Simulation summary

Crystal; Symmetry; Theory; Electronic density of states near the Fermi level (within about 0.4 eV) [states/eV per atom]
Ni5AgIn9; P31m; AM05; 0.310